r2SCAN+SOC run on Mo₂O₃(PO₄)₂ (P2₁/m) finished: VB spin splitting = 0.00 meV, k-linear spin-splitting coefficient of the valence band = 0.00 eV Å, spin-orbit-induced spin splitting in the conduction band = 0.00 meV, conduction-band spin-splitting coefficient α = 0.00 eV Å
r2SCAN+SOC run on ZnBeSi2O6 (Ibam) finished: VB spin splitting = 0.00 meV, k-linear spin-splitting coefficient of the valence band = 0.00 eV Å, spin-orbit-induced spin splitting in the conduction band = 0.00 meV, conduction-band spin-splitting coefficient α = 0.00 eV Å
r2SCAN+SOC run on Ca(SH)I (P6₃mc) finished: VB spin splitting = 0.00 meV, spin-orbit-induced spin splitting in the conduction band = 0.00 meV
r2SCAN+SOC run on C₁₃H₈N₂O₅ (P-1) finished: VB spin splitting = 0.00 meV, k-linear spin-splitting coefficient of the valence band = 0.00 eV Å, spin-orbit-induced spin splitting in the conduction band = 0.00 meV, conduction-band spin-splitting coefficient α = 0.00 eV Å
r2SCAN+SOC run on TaNbO₅ (P2₁/c) finished: VB spin splitting = 0.00 meV, k-linear spin-splitting coefficient of the valence band = 0.00 eV Å, spin-orbit-induced spin splitting in the conduction band = 0.00 meV, conduction-band spin-splitting coefficient α = 0.00 eV Å
r2SCAN+SOC run on Ba6Cu3N5 (P42mc) finished: VB spin splitting = 0.00 meV, spin-orbit-induced spin splitting in the conduction band = 0.00 meV
r2SCAN+SOC run on Li4PbO4 (Cmcm) finished: VB spin splitting = 0.00 meV, k-linear spin-splitting coefficient of the valence band = 0.00 eV Å, spin-orbit-induced spin splitting in the conduction band = 0.00 meV, conduction-band spin-splitting coefficient α = 0.00 eV Å
r2SCAN+SOC run on AgInGeS₃ (Cmcm) finished: VB spin splitting = 0.00 meV, k-linear spin-splitting coefficient of the valence band = 0.00 eV Å, spin-orbit-induced spin splitting in the conduction band = 0.00 meV, conduction-band spin-splitting coefficient α = 0.00 eV Å
r2SCAN+SOC run on K6CaCl8 (Fm-3m) finished: VB spin splitting = 0.00 meV, k-linear spin-splitting coefficient of the valence band = 0.00 eV Å, spin-orbit-induced spin splitting in the conduction band = 0.00 meV, conduction-band spin-splitting coefficient α = 0.00 eV Å
r2SCAN+SOC run on Mg₃(AsO₄)₂ (I-4) finished: VB spin splitting = 0.00 meV, spin-orbit-induced spin splitting in the conduction band = 0.00 meV
r2SCAN+SOC run on C20H15N3O2 (P-1) finished: VB spin splitting = 0.00 meV, k-linear spin-splitting coefficient of the valence band = 0.00 eV Å, spin-orbit-induced spin splitting in the conduction band = 0.00 meV, conduction-band spin-splitting coefficient α = 0.00 eV Å
r2SCAN+SOC run on LaYS₃ (Pnma) finished: VB spin splitting = 0.00 meV, k-linear spin-splitting coefficient of the valence band = 0.00 eV Å, spin-orbit-induced spin splitting in the conduction band = 0.00 meV, conduction-band spin-splitting coefficient α = 0.00 eV Å